We ran r²SCAN on an O vacancy holding two H (charge 0) in amorphous In-Ga-Zn-O (In:Ga:Zn = 1:1:4) (remark: not checked against measurements; a learned potential made the glass; with the core hole its sign may differ; some sites include a lasting rearrangement of the glass) and found that its initial-state O 1s core-level shift (CLS) in binding energy versus the same atoms in the pristine host, averaged first over O within a 4 Å radius of the defect and then over 6 defect sites is 0.03 eV, its initial-state O 1s ⟨E_B(with defect) − E_B(without defect)⟩ over the same O atoms within 4 Å of the defect (minimum of 6 sites) is -0.06 eV, its initial-state ΔE_B(O 1s) (mean for the defect's O neighbors within 4 Å, referenced to the same atoms in the defect-free cell, highest of 6 sites) is 0.11 eV and its 1σ spread over 6 sites of the initial-state O 1s core-level shift, site-averaged over O atoms within 4 Å of the defect, relative to those atoms without the defect is 0.06 eV.
We ran r²SCAN on an O atom (bonded to 2 In and 2 Ga; 3.10 Å from the defect) at interstitial H (charge -1; as a hydroxyl; nearest metals Ga at 2.4 Å, Ga at 2.4 Å, Ga at 2.5 Å, In at 2.6 Å and Ga at 3.1 Å) in amorphous oxide of In and Ga in the atomic ratio 1:2 (remark: not checked against measurements; a learned potential made the glass; metals trap two of the electrons, and in HSE06 such forms are almost never as stable as charge +1; includes a lasting rearrangement of the glass; without the cell's charged background, about 0.2 eV higher per unit of positive charge; with the core hole its sign may differ) and found that its initial-state O 1s binding energy relative to the average for oxygen in the defect-free film is 0.17 eV and its initial-state oxygen 1s core-electron binding energy minus that of the same atom without the defect is -0.17 eV.
When an O atom (bonded to 4 Zn; 2.64 Å from the defect) at interstitial H (charge -1; as H on metal; nearest metals Zn at 1.7 Å, Zn at 1.8 Å, Zn at 1.9 Å, Ga at 3.5 Å and In at 3.5 Å) in amorphous In-Ga-Zn-O (In:Ga:Zn = 2:1:3) is calculated with r²SCAN (remark: not checked against measurements; a learned potential made the glass; usually not the lowest form at this charge; includes a lasting rearrangement of the glass; without the cell's charged background, about 0.2 eV higher per unit of positive charge; with the core hole its sign may differ), the initial-state O 1s binding energy relative to the average for oxygen in the defect-free film is -0.57 eV and the initial-state oxygen 1s core-electron binding energy minus that of the same atom without the defect is -0.44 eV.
When an O atom (bonded to 4 Zn; 3.53 Å from the defect) at an O vacancy (charge 0; the missing O was bonded to 1 In, 1 Ga and 2 Zn; nearest metals Zn at 1.8 Å, In at 1.9 Å, Zn at 1.9 Å, Ga at 2.5 Å and Zn at 3.4 Å) in amorphous In-Ga-Zn-O (In:Ga:Zn = 1:1:2) is calculated with r²SCAN (remark: not checked against measurements; a learned potential made the glass; with the core hole its sign may differ), the initial-state O 1s binding energy relative to the average for oxygen in the defect-free film is -0.01 eV and the initial-state oxygen 1s core-electron binding energy minus that of the same atom without the defect is -0.06 eV.
We ran r²SCAN on an O atom (bonded to 1 In and 2 Ga; 3.04 Å from the defect) (the higher in shift of 2 such) at an O vacancy holding one H (charge -1; as H on metal; the missing O was bonded to 1 In and 2 Ga; nearest metals Ga at 1.4 Å, Ga at 1.6 Å, In at 2.4 Å, Ga at 2.8 Å and Ga at 3.4 Å) in amorphous oxide of In and Ga in the atomic ratio 1:5 (remark: not checked against measurements; a learned potential made the glass; metals trap two of the electrons, and in HSE06 such forms are almost never as stable as charge +1; without the cell's charged background, about 0.2 eV higher per unit of positive charge; with the core hole its sign may differ) and found that its initial-state O 1s binding energy relative to the average for oxygen in the defect-free film is 0.49 eV and its initial-state oxygen 1s core-electron binding energy minus that of the same atom without the defect is 0.13 eV.
When an O atom (neighbours Zn at 1.91 Å (which has 3 O), Zn at 1.98 Å (4 O), Zn at 2.05 Å (4 O), In at 2.27 Å (5 O); 1.65 Å from the defect) at an O vacancy (charge +2; the missing O was bonded to 4 Zn; nearest metals Zn at 1.9 Å, Zn at 2.2 Å, Zn at 2.5 Å, Zn at 2.5 Å and Zn at 3.3 Å) in amorphous In-Zn oxide (In:Zn = 1:5) is calculated with r²SCAN (remark: not checked against measurements; a learned potential made the glass; without the cell's charged background, about 0.2 eV higher per unit of positive charge; with the core hole its sign may differ), the initial-state O 1s binding energy relative to the average for oxygen in the defect-free film is 0.87 eV and the initial-state oxygen 1s core-electron binding energy minus that of the same atom without the defect is 1.28 eV.
When an O atom (bonded to 1 Ga and 2 Zn; 1.57 Å from the defect) at interstitial H (charge +1; as a hydroxyl; nearest metals Zn at 2.5 Å, Ga at 2.5 Å, Ga at 2.5 Å, Ga at 2.6 Å and Zn at 2.8 Å) in amorphous Ga-Zn oxide (Ga:Zn = 1:1) is calculated with r²SCAN (remark: not checked against measurements; a learned potential made the glass; includes a lasting rearrangement of the glass; without the cell's charged background, about 0.2 eV higher per unit of positive charge; with the core hole its sign may differ), the initial-state O 1s binding energy relative to the average for oxygen in the defect-free film is 0.19 eV and the initial-state oxygen 1s core-electron binding energy minus that of the same atom without the defect is 0.28 eV.
When an O atom (bonded to 2 In and 1 Ga; 3.75 Å from the defect) at interstitial H (charge +1; as a hydroxyl; nearest metals In at 2.7 Å, In at 2.7 Å, In at 2.8 Å, Ga at 3.0 Å and Ga at 3.4 Å) in amorphous oxide of In and Ga in the atomic ratio 1:1 is calculated with r²SCAN (remark: not checked against measurements; a learned potential made the glass; without the cell's charged background, about 0.2 eV higher per unit of positive charge; with the core hole its sign may differ), the initial-state O 1s binding energy relative to the average for oxygen in the defect-free film is 0.52 eV and the initial-state oxygen 1s core-electron binding energy minus that of the same atom without the defect is 0.12 eV.